At the LDA level, Cd2ZnS2Se (space group P3m1) shows a CBM effective mass of 0.10 mₑ.
According to PBEsol, ZnAl2O4 (space group Cmcm) has a CBM effective mass of 0.33 mₑ.
At the LDA+U level, C14H6Mn2O6 (space group P-1, No. 2) (remark: doubtful) shows a CBM effective mass of 5.92 mₑ.
According to LMBJ, Ag2HgGeSSe3 (space group Cm, No. 8) has a CBM effective mass of 0.14 mₑ.
At the r2SCAN level, Ga2SeSTe (space group Cc) (+1.5% shear strain between [010] and [001]) (remark: doubtful) shows a CBM effective mass of 0.40 mₑ.
According to r2SCAN+D3(BJ), GaBr2I (space group C2/m, No. 12) (same cell size and shape as ScBr2I) (remark: doubtful) has a CBM effective mass of 0.41 mₑ.
According to HLE17, Al5Sb3Se3 (space group Pmm2) (+2.4% uniaxial strain along [010]) has a CBM effective mass of 0.22 mₑ.
At the LDA level, Li3AgLu4S8 (space group P-3m1, No. 164) shows a CBM effective mass of 0.36 mₑ.
According to r2SCAN, ordered Hf0.6Ti0.4O2 (space group R-3m, No. 166) has a CBM effective mass of 1.75 mₑ.
According to r2SCAN+D3(BJ), C18H10Cl2O2Se2 (space group P-1, No. 2) (under an applied pressure of 1 GPa) (remark: doubtful) has a CBM effective mass of 5.50 mₑ.
At the r2SCAN level, BaCu2O2 (space group I4_1/amd, No. 141) shows a CBM effective mass of 0.37 mₑ.
According to r2SCAN, Ag2ZnSiTe4 (space group I-4, No. 82) (same cell size and shape as Na2ZnSiTe4) has a CBM effective mass of 0.11 mₑ.
At the BLYP level, HgSc4As4Se (space group R3m, No. 160) shows a CBM effective mass of 5.31 mₑ.
When unstrained CdSe (wurtzite, P63mc) is measured, the electron mass is 0.13 m_e (300 K). At the PBEsol level, hexagonal CdSe ([0001], [11-20] shear strain component = +6.75%) shows a CBM effective mass of 0.05 mₑ.
At the PBEsol level, Li2Ti7Nb6O30 (space group P3, No. 143) (-1.5% [1-100] uniaxial strain) (remark: doubtful) shows a CBM effective mass of 2.01 mₑ.
According to LDA, BaNa2HfSe4 (space group I-42m, No. 121) has a CBM effective mass of 1.74 mₑ.
According to r2SCAN, Lu2S2Te (space group Immm, No. 71) (remark: doubtful) has a CBM effective mass of 0.35 mₑ.
At the r2SCAN level, BaSr2MgSb2O (space group I4mm, No. 107) shows a CBM effective mass of 0.15 mₑ.
At the HSE06 level, AgAlTe2 (space group I-42d) (-3% biaxial strain in the (100) plane) shows a CBM effective mass of 0.14 mₑ.
At the r2SCAN level, Pb2Mg2SSe3 (space group P4mm) (at 3 GPa) (remark: doubtful) shows a CBM effective mass of 0.30 mₑ.
At the r2SCAN level, rocksaline MgMoN2 (biaxially strained by +3% in the (0001) plane, cell otherwise fixed) shows a CBM effective mass of 0.55 mₑ.
According to PBEsol, PbCd4Se5 (space group R3m, No. 160) has a CBM effective mass of 0.16 mₑ.
According to HSE06+D3(BJ), C22H18O2 (space group P-1) (at 0.5 GPa) (remark: doubtful: the cell isn't fully relaxed) has a CBM effective mass of 9.21 mₑ.
According to r2SCAN+D3(BJ), C14H12O8S4 (space group P-1) (+1% biaxial strain in the (001) plane) (remark: doubtful) has a CBM effective mass of 3.15 mₑ.